{"compound": "amorphous InGaZnO₄ quenched at 3 K/ps", "system": "O atom (bonded to 1 In, 1 Ga and 1 Zn at 1.86 to 2.08 Å), sample 3, generated by quenching, no defect introduced", "method": "r²SCAN with semicore states", "remark": "such values missed their lab check; a learned potential made the glass", "quadrupole coupling C_Q of ¹⁷O [MHz]": 4.39}